First-principles data

W17InAs2 (P4/mmm)
functional: r2SCAN
weighted surface energy of the Wulff shape: 0.71 J m⁻²
Wulff area fraction of the main facet family: 82 %
flatness of the equilibrium crystal shape: 8.98
equilibrium crystal shape (ECS) elongation: 1
ECS sphericity: 0.46

orthorhombic ZnAlSbTe (No. 17)
functional: r2SCAN+rVV10
formation energy: -0.34 eV/atom

monoclinic Ag$_{30}$Cu$_{4}$Te$_{3}$I$_{32}$ (No. 3), (100) surface
functional: r2SCAN+rVV10
remark: perhaps lowered by a distortion
surface energy σ: 0.23 J m⁻²

SnNb2O6 (C2/c), (100) surface, against: water
functional: HSE06, as a correction to r2SCAN+rVV10
ionization energy (HSE06): 5.48 eV
depth of the HSE06 conduction band minimum below the vacuum level: 3.02 eV

tetragonal NdFeSi (No. 129)
functional: a learned potential, on slabs that it relaxed and DFT didn't
average surface energy of the equilibrium crystal shape from slabs relaxed with a machine-learned potential rather than DFT: 1.29 J m⁻²
area fraction of the dominant facet family in the Wulff shape (MLIP-relaxed slabs, no DFT relaxation): 48 %
flatness of the Wulff polyhedron based on surface slabs relaxed only with a machine-learned force field: 2.01
elongation of the Wulff construction from slabs optimized with a machine learning interatomic potential but not with DFT: 1
Wulff particle sphericity Ψ (surface slabs relaxed by a machine-learning force field, not DFT): 0.84

monoclinic Lu$_{2}$Hf$_{3}$N$_{6}$ (No. 12), (10$\bar{1}$) surface
functional: r2SCAN
surface energy σ: 1.33 J m⁻²

orthorhombic RbCuHfS$_{3}$ (No. 63)
functional: r2SCAN
density ρ: 5.24 g/cm3
energy relative to competing phases: -98 meV atom⁻¹
crystal binding energy relative to isolated atoms: 4.80 eV/atom

CaNi2In2 (C2/m)
functional: r2SCAN
formation energy: -0.29 eV/atom

tetragonal PrNi$_{2}$As$_{2}$ (No. 129), (112) surface
functional: RPBE
E$_{ads}$(O) from RPBE: 0.04 eV
CO adsorption energy (RPBE): -1.32 eV
RPBE adsorption energy of O relative to that of CO: 1.36 eV

trigonal Ga$_{2}$SbSe (No. 164)
functional: r2SCAN+D4
sliding energy barrier: 1.84 meV Å⁻²
interlayer sliding barrier (at the harder gap if there are two): 1.84 meV Å⁻²

Ga2Ge2O7 (P2/m)
functional: HSE06 with spin-orbit coupling where it matters, at 300 K
m*$_{DOS}$,e (HSE06): 0.29 m_0

orthorhombic BaY$_{3}$Pt$_{4}$ (No. 31)
functional: r2SCAN
density ρ: 10.32 g/cm3
crystal binding energy relative to isolated atoms: 5.85 eV/atom
density of states at the Fermi level: 0.54 per eV per atom

orthorhombic sodium germanate (Na$_{2}$GeO$_{3}$) (No. 36)
functional: r2SCAN
E$_{ST}$(h⁺): 0.81 eV
self-trapped hole level depth: 1.99 eV

triclinic Bi$_{2}$Mg$_{16}$Cd$_{7}$Te$_{23}$ (No. 1), (100) surface
functional: r2SCAN
remark: may be polar
surface energy σ: 0.33 J m⁻²

orthorhombic La$_{3}$BN (No. 62)
functional: r2SCAN
V/N: 23.0 Å³/atom

monoclinic Mg$_{11}$V$_{10}$O$_{21}$ (No. 8), (001) surface
functional: r2SCAN
remark: may be polar
surface energy σ: 2.17 J m⁻²